Task: estimate the DFT (r2SCAN) result for an O atom (bonded to 3 In; 3.89 Å from the defect) at interstitial H (charge -1; as a hydroxyl; nearest metals In at 2.6 Å, In at 2.6 Å, Ga at 2.7 Å, Ga at 2.8 Å and In at 2.8 Å) in low-density a-InGaZnO4 (ρ = 5.24 g/cm³) (remark: such values missed their lab check; a learned potential made the glass; metals trap two of the electrons, and in HSE06 such forms are almost never as stable as charge +1).
Answer: quadrupole coupling C_Q of ¹⁷O 4.97 MHz and field-gradient asymmetry η 0.21